At the r²SCAN level, Ag2BiScSe4 [P2/m] shows a Pugh ratio (K/G) of 3.31, a speed of longitudinal sound waves of 3.59 km/s, a S-wave velocity V<sub>S</sub> of 1.67 km/s, a Debye-averaged speed of sound of 1.88 km/s, a Θ<sub>D</sub> of 195 K and a theoretical minimum κ<sub>L</sub> of 0.47 W/mK.
According to r²SCAN, SrLaPt8B2 [P6/mmm] (remark: metallic, and in good metals electrons carry most of the heat) has a Pugh ratio (K/G) of 2.74, a speed of longitudinal sound waves of 4.28 km/s, a S-wave velocity V<sub>S</sub> of 2.12 km/s, a Debye-averaged speed of sound of 2.38 km/s, a Θ<sub>D</sub> of 278 K and a theoretical minimum κ<sub>L</sub> of 0.73 W/mK.